HSE06 on r²SCAN geometries predicts that an O atom (bonded to 1 In and 3 Zn; 3.66 Å from the defect) at an O vacancy (charge +2; the missing O was bonded to 2 In and 2 Zn; nearest metals In at 2.4 Å, Zn at 2.5 Å, Zn at 2.7 Å, In at 2.8 Å and Zn at 2.9 Å) in amorphous InZnO_x (In/Zn = 1/2) (remark: such values missed their lab check; a learned potential made the glass; includes a lasting rearrangement of the glass; the sign means little, as η is near 1) has a ¹⁷O C_Q of 2.79 MHz.